First-principles data

Within r2SCAN meta-GGA, trigonal Li₂Nb₃O₆ (#162) is found to have a weighted surface energy of the Wulff shape of 0.70 J m⁻², a fractional area of the dominant set of symmetry-equivalent faces on the Wulff polyhedron of 65 %, a flatness of the Wulff polyhedron of 3.74, an elongation of the Wulff shape of 1, an equilibrium morphology sphericity of 0.68 and an energy of formation of a 5 nm nanocrystal of -2.504 eV/atom.

Within r2SCAN meta-GGA, trigonal PbZnO₂ (#164) is found to have a weighted surface energy of the Wulff shape of 0.30 J m⁻², a fractional area of the dominant set of symmetry-equivalent faces on the Wulff polyhedron of 66 %, a flatness of the Wulff polyhedron of 1, an elongation of the Wulff shape of 1.27, an equilibrium morphology sphericity of 0.86 and an energy of formation of a 5 nm nanocrystal of -1.332 eV/atom.

hexagonal barium disilicide (#191) (face: (0 0 1)) was studied in r²SCAN+rVV10, where its weighted surface energy of the Wulff shape equals 0.54 J m⁻², its fractional area of the dominant set of symmetry-equivalent faces on the Wulff polyhedron equals 54 %, its flatness of the Wulff polyhedron equals 1, its elongation of the Wulff shape equals 1.4, its equilibrium morphology sphericity equals 0.92 and its energy of formation of a 5 nm nanocrystal equals -0.317 eV/atom.

tetragonal KRh₈Sb₅ (#123) was studied in r2SCAN meta-GGA, where its weighted surface energy of the Wulff shape equals 0.70 J m⁻², its fractional area of the dominant set of symmetry-equivalent faces on the Wulff polyhedron equals 62 %, its flatness of the Wulff polyhedron equals 3.18, its elongation of the Wulff shape equals 1, its equilibrium morphology sphericity equals 0.74 and its energy of formation of a 5 nm nanocrystal equals -0.277 eV/atom.

Within r2SCAN meta-GGA, orthorhombic gadolinium sesquisulfide (#62) is found to have a weighted surface energy of the Wulff shape of 0.70 J m⁻², a fractional area of the dominant set of symmetry-equivalent faces on the Wulff polyhedron of 33 %, a flatness of the Wulff polyhedron of 1.47, an elongation of the Wulff shape of 1.3, an equilibrium morphology sphericity of 0.89 and an energy of formation of a 5 nm nanocrystal of -2.223 eV/atom.

Within r²SCAN+rVV10, rhombohedral NaLaTe₂ (#166) is found to have a weighted surface energy of the Wulff shape of 0.43 J m⁻², a flatness of the Wulff polyhedron of 1.28, an elongation of the Wulff shape of 1, an equilibrium morphology sphericity of 0.84 and an energy of formation of a 5 nm nanocrystal of -1.514 eV/atom.

Within r2SCAN meta-GGA, ZrSn(BO3)2 (R-3) is found to have a weighted surface energy of the Wulff shape of 0.26 J m⁻², a fractional area of the dominant set of symmetry-equivalent faces on the Wulff polyhedron of 63 %, a flatness of the Wulff polyhedron of 4.43, an elongation of the Wulff shape of 1, an equilibrium morphology sphericity of 0.65 and an energy of formation of a 5 nm nanocrystal of -2.581 eV/atom.

orthorhombic TlAgUS₃ (#63) was studied in r²SCAN+rVV10, where its weighted surface energy of the Wulff shape equals 0.49 J m⁻², its fractional area of the dominant set of symmetry-equivalent faces on the Wulff polyhedron equals 37 %, its flatness of the Wulff polyhedron equals 1.94, its elongation of the Wulff shape equals 1.01, its equilibrium morphology sphericity equals 0.84 and its energy of formation of a 5 nm nanocrystal equals -0.978 eV/atom.